formula, symmetry, theory, result
BeSiP2, I-42d, r²SCAN + spin-orbit coupling, spin-orbit split-off energy 0.058 eV; valence-band spin splitting 0.00 meV; conduction band spin-splitting energy 1 meV
CuAlTeSe, Cc, r²SCAN + spin-orbit coupling, spin-orbit split-off energy 0.28 eV; valence-band spin splitting 2 meV; valence-band spin-splitting constant 0.20 eV Å; conduction band spin-splitting energy 1 meV; coefficient α of the linear-in-k spin splitting in the conduction band 0.23 eV Å
CaPtF6, R-3, r²SCAN + spin-orbit coupling, spin-orbit split-off energy 0.69 eV; valence-band spin splitting 0.00 meV; valence-band spin-splitting constant 0.00 eV Å; conduction band spin-splitting energy 0.00 meV; coefficient α of the linear-in-k spin splitting in the conduction band 0.00 eV Å
CuBSe2, Pna21, r²SCAN + spin-orbit coupling, spin-orbit split-off energy 0.17 eV; valence-band spin splitting 0.00 meV; valence-band spin-splitting constant 0.13 eV Å; conduction band spin-splitting energy 0.00 meV
ordered CuI₀.₅Cl₀.₅, I-42d, r²SCAN + spin-orbit coupling, spin-orbit split-off energy 0.13 eV; valence-band spin splitting 9 meV; valence-band spin-splitting constant 0.09 eV Å; conduction band spin-splitting energy 0.00 meV
Tl₄CdU₃O₁₂, Im-3m, r²SCAN + spin-orbit coupling, spin-orbit split-off energy 0.087 eV; valence-band spin splitting 0.00 meV; valence-band spin-splitting constant 0.00 eV Å; conduction band spin-splitting energy 0.00 meV; coefficient α of the linear-in-k spin splitting in the conduction band 0.00 eV Å
LuScS₂Br₂, Pmm2, r²SCAN + spin-orbit coupling, spin-orbit split-off energy 0.23 eV; valence-band spin splitting 0.00 meV; conduction band spin-splitting energy 8 meV; coefficient α of the linear-in-k spin splitting in the conduction band 0.05 eV Å
CaMg₂SbAs, P3m1, r²SCAN + spin-orbit coupling, spin-orbit split-off energy 0.52 eV; valence-band spin splitting 0.00 meV; conduction band spin-splitting energy 0.00 meV; coefficient α of the linear-in-k spin splitting in the conduction band 0.06 eV Å
AgSc5Te8, F-43m, r²SCAN + spin-orbit coupling, spin-orbit split-off energy 0.65 eV; valence-band spin splitting 0.00 meV; conduction band spin-splitting energy 0.00 meV
Ti₃Pt₄As₄, I-42m, r²SCAN + spin-orbit coupling, spin-orbit split-off energy 0.52 eV; valence-band spin splitting 0.00 meV; conduction band spin-splitting energy 0.00 meV
Ag3VSe4, P-43m, r²SCAN + spin-orbit coupling, spin-orbit split-off energy 0.063 eV; valence-band spin splitting 0.00 meV; conduction band spin-splitting energy 0.00 meV
antiperovskite Mg3AsN, Pm-3m, r²SCAN + spin-orbit coupling, spin-orbit split-off energy 0.20 eV; valence-band spin splitting 0.00 meV; valence-band spin-splitting constant 0.00 eV Å; conduction band spin-splitting energy 0.00 meV; coefficient α of the linear-in-k spin splitting in the conduction band 0.00 eV Å
Na3Y2ScS6, C2/m, r²SCAN + spin-orbit coupling, spin-orbit split-off energy 0.10 eV; valence-band spin splitting 0.00 meV; valence-band spin-splitting constant 0.00 eV Å; conduction band spin-splitting energy 0.00 meV; coefficient α of the linear-in-k spin splitting in the conduction band 0.00 eV Å
FrRb2TaTe4, I-42m, r²SCAN + spin-orbit coupling, spin-orbit split-off energy 0.41 eV; valence-band spin splitting 4 meV; valence-band spin-splitting constant 0.12 eV Å; conduction band spin-splitting energy 2 meV; coefficient α of the linear-in-k spin splitting in the conduction band 0.10 eV Å
ZnInGaSeS₃, P1, r²SCAN + spin-orbit coupling, spin-orbit split-off energy 0.16 eV; valence-band spin splitting 4 meV; valence-band spin-splitting constant 0.14 eV Å; conduction band spin-splitting energy 0.00 meV; coefficient α of the linear-in-k spin splitting in the conduction band 0.11 eV Å
olivine Lu₂ZnS₄, -, r²SCAN + spin-orbit coupling, spin-orbit split-off energy 0.11 eV; valence-band spin splitting 0.00 meV; valence-band spin-splitting constant 0.00 eV Å; conduction band spin-splitting energy 0.00 meV; coefficient α of the linear-in-k spin splitting in the conduction band 0.00 eV Å
CsAg₃Ca₄F₁₂, Im-3, r²SCAN + spin-orbit coupling, spin-orbit split-off energy 0.040 eV; valence-band spin splitting 0.00 meV; valence-band spin-splitting constant 0.00 eV Å; conduction band spin-splitting energy 0.00 meV; coefficient α of the linear-in-k spin splitting in the conduction band 0.00 eV Å
Li₂HgSiTe₄, I-42m, r²SCAN + spin-orbit coupling, spin-orbit split-off energy 0.80 eV; valence-band spin splitting 6 meV; valence-band spin-splitting constant 0.31 eV Å; conduction band spin-splitting energy 0.00 meV; coefficient α of the linear-in-k spin splitting in the conduction band 0.25 eV Å
ZrRhBi, F-43m, r²SCAN + spin-orbit coupling, spin-orbit split-off energy 0.31 eV; valence-band spin splitting 0.00 meV; conduction band spin-splitting energy 41 meV; coefficient α of the linear-in-k spin splitting in the conduction band 0.37 eV Å
NaCa2LaS4, P2/m, r²SCAN + spin-orbit coupling, spin-orbit split-off energy 0.075 eV; valence-band spin splitting 0.00 meV; valence-band spin-splitting constant 0.00 eV Å; conduction band spin-splitting energy 0.00 meV; coefficient α of the linear-in-k spin splitting in the conduction band 0.00 eV Å
BaSrS2, R-3m, r²SCAN + spin-orbit coupling, spin-orbit split-off energy 0.12 eV; valence-band spin splitting 0.00 meV; valence-band spin-splitting constant 0.00 eV Å; conduction band spin-splitting energy 0.00 meV; coefficient α of the linear-in-k spin splitting in the conduction band 0.00 eV Å
ordered Mg₀.₂₅Cd₀.₇₅Te, P-43m, r²SCAN + spin-orbit coupling, spin-orbit split-off energy 0.82 eV; valence-band spin splitting 0.00 meV; conduction band spin-splitting energy 0.00 meV
Cu₃ScSe₃, R-3, r²SCAN + spin-orbit coupling, spin-orbit split-off energy 0.20 eV; valence-band spin splitting 0.00 meV; valence-band spin-splitting constant 0.00 eV Å; conduction band spin-splitting energy 0.00 meV; coefficient α of the linear-in-k spin splitting in the conduction band 0.00 eV Å
cubic trilithium antimonide, -, r²SCAN + spin-orbit coupling, spin-orbit split-off energy 0.62 eV; valence-band spin splitting 0.00 meV; valence-band spin-splitting constant 0.00 eV Å; conduction band spin-splitting energy 0.00 meV; coefficient α of the linear-in-k spin splitting in the conduction band 0.00 eV Å